formula  case  method  remark  energy (enthalpy) relative to AbBcBbA BcCaCcB stacking [meV per unit cell]  interlayer gap Δz between the interfacial atomic planes [angstrom]  electrostatic potential offset between vacuum plateaus (top minus bottom) [mV]
parallel bilayer of WSi2N4 with its upper layer shifted 1/6 of the cell's long diagonal from AbBcBbA AbBcBbA stacking  under a vertical pressure of 1 GPa, sites lettered from the bottom, anions in capitals, AbBcBbA BcCaCcB is at 1/3  r²SCAN+rVV10  not checked against measurements  49.58  3.149  35.0